First-principles data

Formula & Space group & Case & Method & Remark & Result \\
\hline
AlIn$_6$PAs$_6$ & Cm & (010) plane strained biaxially by +2%, remaining dimensions unchanged & PBEsol & - & total energy per atom referenced to zero strain 8.844 meV atom⁻¹; average of the two in-plane principal stresses (tension taken as positive) 2.555 GPa \\
Sn$_6$In$_3$CuAu$_2$ & P3m1 & +1.6% equibiaxial strain in (0001) & PET-OMat-S (machine-learned potential) & - & total energy per atom referenced to zero strain 1.845 meV atom⁻¹; average of the two in-plane principal stresses (tension taken as positive) 0.725 GPa \\
Ge3Si2 & R-3m & -2.4% biaxial strain in the (0001) plane & PET-OMAD-S (machine-learned potential) & - & total energy per atom referenced to zero strain 13.37 meV atom⁻¹; average of the two in-plane principal stresses (tension taken as positive) -4.282 GPa \\
VZr$_3$Hf$_2$N$_6$ & C2 & uniaxial strain ε = -3% along [010] & MACE-MPA-0 (machine-learned potential) & - & total energy per atom referenced to zero strain 10.23 meV atom⁻¹; uniaxial stress σ (positive in tension) -9.482 GPa \\
β1-NiZn & P4/mmm & +1.5% uniaxial strain along [100] & PET-OMat-S (machine-learned potential) & - & total energy per atom referenced to zero strain 0.825 meV atom⁻¹; uniaxial stress σ (positive in tension) 1.409 GPa \\
NbMo & Cmm2 & -1% biaxial strain in the (001) plane & PET-OMAD-S (machine-learned potential) & - & total energy per atom referenced to zero strain 2.647 meV atom⁻¹; average of the two in-plane principal stresses (tension taken as positive) -2.606 GPa \\
Ba2ZrTiO6 & Fm-3m & -1.5% uniaxial strain along [111], other dimensions held & CHGNet 0.3.0 (machine-learned potential) & - & total energy per atom referenced to zero strain 2.455 meV atom⁻¹; uniaxial stress σ (positive in tension) -3.740 GPa \\
orthorhombic perovskite ZrBaS$_3$ & - & +2% equibiaxial strain in (100) & PBEsol & - & total energy per atom referenced to zero strain 5.033 meV atom⁻¹; average of the two in-plane principal stresses (tension taken as positive) 1.706 GPa \\
TiCa$_2$SiO$_6$ & P4/mmm & -2.25% [001] uniaxial strain, lateral dimensions fixed & MACE-MPA-0 (machine-learned potential) & - & total energy per atom referenced to zero strain 5.553 meV atom⁻¹; uniaxial stress σ (positive in tension) -7.849 GPa \\
Zn$_2$Ca & P6/mmm & -2% equibiaxial strain in (0001) & MACE-MPA-0 (machine-learned potential) & - & total energy per atom referenced to zero strain 4.791 meV atom⁻¹; average of the two in-plane principal stresses (tension taken as positive) -1.747 GPa \\
SnMg$_2$Br$_6$ & - & two-dimensional (2D) nanosheet, +0.8% in-plane biaxial strain & PET-OMat-S (machine-learned potential) & - & total energy per atom referenced to zero strain 0.630 meV atom⁻¹; mean in-plane stress (σ$_{xx}$ + σ$_{yy}$)/2 (negative in compression) 0.261 N/m \\
FePt$_2$CuO$_4$ & C2/m & (010) plane strained biaxially by +3%, remaining dimensions unchanged & PET-OMat-S (machine-learned potential) & doubtful: it relaxed to a cell whose proportions differ from the given one's by over 8% & total energy per atom referenced to zero strain 28.16 meV atom⁻¹; average of the two in-plane principal stresses (tension taken as positive) 12.43 GPa \\
RuTiPb$_2$O$_6$ & I4/m & +1.6% [001] uniaxial strain, lateral dimensions fixed & SevenNet-0 (machine-learned potential) & - & total energy per atom referenced to zero strain 2.417 meV atom⁻¹; uniaxial stress σ (positive in tension) 3.760 GPa \\
h-BN & - & uniaxial strain ε = -2.4% along [0001] & LDA & - & total energy per atom referenced to zero strain 0.987 meV atom⁻¹; uniaxial stress σ (positive in tension) -0.906 GPa \\
α-LiAlO2 & R-3m & -0.5% uniaxial strain along [0001] & rigid-ion Morse (force field) & - & total energy per atom referenced to zero strain 0.156 meV atom⁻¹; uniaxial stress σ (positive in tension) -1.262 GPa \\
rutile-type ZnF$_2$ & - & uniaxial strain ε = -3% along [001] & PBE & - & total energy per atom referenced to zero strain 4.224 meV atom⁻¹; uniaxial stress σ (positive in tension) -3.553 GPa \\
wurtzite SiGe & P6$_3$mc & uniaxial strain ε = -1% along [1$\bar{1}$00] & GFN1-xTB (tight binding) & - & total energy per atom referenced to zero strain 0.799 meV atom⁻¹; uniaxial stress σ (positive in tension) -1.098 GPa \\
Zr$_3$HfC$_4$ & Pm$\bar{3}$m & +2% [111] uniaxial strain, lateral dimensions fixed & SevenNet-0 (machine-learned potential) & - & total energy per atom referenced to zero strain 6.528 meV atom⁻¹; uniaxial stress σ (positive in tension) 7.941 GPa \\
Ti$_2$HfBa$_3$O$_9$ & Cmmm & +2% [100] uniaxial strain, lateral dimensions fixed & PBE & - & total energy per atom referenced to zero strain 4.651 meV atom⁻¹; uniaxial stress σ (positive in tension) 5.658 GPa \\
lithium niobate-type ZnGeO$_3$ & - & -2% equibiaxial strain in (10$\bar{1}$0) & rigid-ion Morse (force field) & - & total energy per atom referenced to zero strain 10.94 meV atom⁻¹; average of the two in-plane principal stresses (tension taken as positive) -9.498 GPa \\
Ga$_2$In$_3$P$_5$ & I$\bar{4}$m2 & +2.4% [100] uniaxial strain, lateral dimensions fixed & PET-MAD-S 1.6 (machine-learned potential) & - & total energy per atom referenced to zero strain 5.213 meV atom⁻¹; uniaxial stress σ (positive in tension) 2.925 GPa \\
TaMo5 & P2/m & -1.5% uniaxial strain along [010] & EAM (force field) & - & total energy per atom referenced to zero strain 3.315 meV atom⁻¹; uniaxial stress σ (positive in tension) -4.414 GPa \\
CdMgS$_2$ & R3m & -1.5% equibiaxial strain in (10$\bar{1}$0) & PBE & - & total energy per atom referenced to zero strain 2.823 meV atom⁻¹; average of the two in-plane principal stresses (tension taken as positive) -1.133 GPa \\
Ni$_3$CoSi$_4$ & R3 & shear strain of +2.25% between the [0001] and [11$\bar{2}$0] directions & PET-OMat-S (machine-learned potential) & - & total energy per atom referenced to zero strain 1.112 meV atom⁻¹; shear stress 1.401 GPa \\